DFT results

## V6MnCo (No. 65)
r²SCAN+rVV10 results
density of states within about 0.4 eV of the Fermi level: 0.838 states/eV per atom

## W3TaS8 (P-6m2)
HSE06+D3(BJ) results
density of states within about 0.4 eV of the Fermi level: 0.146 states/eV per atom

## ZrSnS3Se (No. 8)
SCAN+rVV10 results
density of states within about 0.4 eV of the Fermi level: 0.126 states/eV per atom

## Ni12AlSb3 (No. 123)
HSE06 results
density of states within about 0.4 eV of the Fermi level: 0.385 states/eV per atom

## TiNbC (No. 156), ordered P3m1 structure with 50% unlike-atom pairs
HISS results
density of states within about 0.4 eV of the Fermi level: 0.608 states/eV per atom

## Ti2Ru2CoCuAl2 (No. 82)
BLYP results
density of states within about 0.4 eV of the Fermi level: 0.480 states/eV per atom

## Sr3RuS6 (No. 167)
r2SCAN results
remark: doubtful: the average over energy may be far from the value at the Fermi level itself, and can even change the other way
density of states within about 0.4 eV of the Fermi level: 0.676 states/eV per atom

## TaNb2Mo8 (No. 12), +2% biaxial (001) strain at constant perpendicular cell length
PBEsol results
density of states within about 0.4 eV of the Fermi level: 0.545 states/eV per atom
energy relative to the unstrained cell: 21.24 meV/atom
mean in-plane stress, positive in tension: 10.26 GPa

## TiMnIrRu (No. 129)
PBEsol results
density of states within about 0.4 eV of the Fermi level: 0.687 states/eV per atom
spin polarisation near the Fermi level: 67.91 %
largest spin moment on one atom: 3.392 μB
energy relative to the F-43m order: 12.75 meV/atom

## gamma-Ti3O5 (C2/c)
r²SCAN-L results
density of states within about 0.4 eV of the Fermi level: 0.740 states/eV per atom

## CoCu11 (No. 12), +3% (010) biaxial strain
PBEsol results
density of states within about 0.4 eV of the Fermi level: 0.537 states/eV per atom
spin polarisation near the Fermi level: -37.32 %
largest spin moment on one atom: 1.298 μB
mean in-plane stress, positive in tension: 7.929 GPa

## ZrTiSi2 (Pmm2), at 9 GPa
SCAN results
density of states within about 0.4 eV of the Fermi level: 0.481 states/eV per atom

## LaSi3 (No. 221)
PBEsol results
density of states within about 0.4 eV of the Fermi level: 0.524 states/eV per atom
shear modulus (Hill average): 56.14 GPa
Young's modulus (Hill average): 138.1 GPa
highest zone-centre vibration of the computed cell: 271.2 cm⁻¹
Poisson's ratio (Hill average): 0.230
longitudinal speed of sound in a polycrystal: 5.747 km/s

## Mo6Al7 (No. 166), +2% uniaxial strain parallel to [0001]
TM results
density of states within about 0.4 eV of the Fermi level: 0.584 states/eV per atom

## TaTi2O6 (No. 162), ordered P-31m structure with 67% unlike-atom pairs
MGGAC results
density of states within about 0.4 eV of the Fermi level: 0.422 states/eV per atom
spin polarisation near the Fermi level: 71.12 %
largest spin moment on one atom: 0.412 μB

## Au6In5Bi (No. 155), +4.5% uniaxial strain parallel to [1-100]
OFR2 results
density of states within about 0.4 eV of the Fermi level: 0.380 states/eV per atom

## Ag2ZnAlTe4 (C2)
OFR2 results
density of states within about 0.4 eV of the Fermi level: 0.531 states/eV per atom

## Ti10ON (No. 2), +2% uniaxial strain parallel to [001]
TASK results
density of states within about 0.4 eV of the Fermi level: 0.687 states/eV per atom

## Ga6BP6Sb (No. 160)
SOGGA11 results
density of states within about 0.4 eV of the Fermi level: 0.090 states/eV per atom

## Ta2Nb9 (No. 12), +3% uniaxial strain parallel to [001]
PBEsol results
density of states within about 0.4 eV of the Fermi level: 1.384 states/eV per atom
energy relative to the unstrained cell: 4.608 meV/atom
uniaxial stress, positive in tension: 2.729 GPa

## Ta4CrW3N4 (No. 107), -1.5% (001) biaxial strain
HSE06 results
density of states within about 0.4 eV of the Fermi level: 0.219 states/eV per atom
mean in-plane stress, positive in tension: -11.17 GPa

## Mn3Pd5 (No. 10)
BEEF-vdW results
density of states within about 0.4 eV of the Fermi level: 0.477 states/eV per atom
largest spin moment on one atom: 3.838 μB
expt.: Mn3Pd5 (orthorhombic, Cmmm): ordered moment = 3.4 μB (powder, for Mn, other of two inequivalent Mn sites, neutron diffraction)

## Cu2CrSe4 (No. 39)
mBEEF results
density of states within about 0.4 eV of the Fermi level: 0.569 states/eV per atom
spin polarisation near the Fermi level: 30.58 %
largest spin moment on one atom: 2.137 μB

## Sr4In3AuN4 (No. 107), -0.75% (001) biaxial strain
r2SCAN results
density of states within about 0.4 eV of the Fermi level: 0.326 states/eV per atom
energy relative to the unstrained cell: 1.045 meV/atom
mean in-plane stress, positive in tension: -1.002 GPa